Simulation summary

| Formula | Space group | Method | Remark | Energy relative to the P4/mmm order with 11% unlike pairs [meV/atom] |
|---|---|---|---|---|
| intermetallic CoNiGa2 | No. 99 | rev-vdW-DF2 | doubtful: it includes the strain energy of another functional's geometry | 3.628 |